Simulation summary

Task: estimate the rev-vdW-DF2 result for orthorhombic nitrous oxide [Pnma, No. 62] (pressure: 2 GPa) (remark: doubtful).
Answer: directionally averaged hole effective mass (harmonic mean) 3.245 m₀

Q: What does optB86b-vdW give for monoclinic Sn₄Se₅S₃ [Pm, No. 6]?
A: The directionally averaged hole effective mass (harmonic mean) is 0.586 m₀.

Q: What does TASK give for tetragonal B₂PAs [I4̄2d, No. 122] (ε_[001] = -0.8%, uniaxial)?
A: The directionally averaged hole effective mass (harmonic mean) is 0.220 m₀.

Q: What does r²SCAN give for monoclinic SrTiAs₂O₈ [C2/c, No. 15] (remark: doubtful)?
A: The directionally averaged hole effective mass (harmonic mean) is 4.657 m₀.

Task: estimate the r2SCAN+SOC result for GaAlP2 [P3m1].
Answer: directionally averaged hole effective mass (harmonic mean) 0.396 m₀

Q: What does LDA give for rhombohedral CaInSbSe [R3m, No. 160] (remark: doubtful)?
A: The directionally averaged hole effective mass (harmonic mean) is 0.161 m₀.

Task: estimate the LDA result for rhombohedral yttrium oxychloride.
Answer: directionally averaged hole effective mass (harmonic mean) 1.532 m₀

Task: estimate the TASK result for monoclinic BaYLiS₃ [P2₁/m, No. 11] (remark: doubtful).
Answer: directionally averaged hole effective mass (harmonic mean) 1.130 m₀